gaseous C4F5 (SMILES F[C]1C(F)=C(F)C1(F)F) was studied in ωB97M-V//ωB97X-D3(BJ) (remark: not checked against measurements), where its electron affinity (adiabatic) equals 2.12 eV.
Within ωB97M-V//ωB97X-D3(BJ), gaseous CH3C(CH2)(CH3)NH2 (remark: not checked against measurements) is found to have an electron affinity (adiabatic) of 0.27 eV.